[HSE06-D3(BJ)//r2SCAN+rVV10] H-covered Si(111) with one adatom bound to each topmost Si, etch step (*Si)SiH3 + H(g) → *Si• + SiH4(g) (H• breaking the last Si-Si back bond), lateral cell size: 1.15 nm² (remark: its k-points omit Γ, so the gap may be too wide): theoretical E_g of the thin slab before reaction, surface states included = 1.85 eV, vacuum-referenced highest occupied eigenvalue of the slab prior to the step = -5.28 eV, pre-reaction lowest unoccupied energy level of the slab with respect to vacuum = -3.43 eV, theoretical thin-slab band gap including surface states after the reaction step and removal of any gaseous product = 1.50 eV, E_HOMO − E_vac of the slab (after the step, any gaseous product desorbed) = -5.30 eV, slab LUMO energy vs. vacuum after reaction, with any gas-phase product removed = -3.80 eV